Within HISS, argyrodite Li6PO5Br is found to have a calculated widest gap in the density of states around EF of 7.963 eV and a calculated E_LUMO − E_HOMO of 7.963 eV.
A neutral vacancy on the S sublattice in InGaSSe (Pmn2_1) (32-atom cell) was studied in HSE06 hybrid DFT, where its calculated widest gap in the density of states around EF equals 0.984 eV and its calculated E_LUMO − E_HOMO equals 0.984 eV.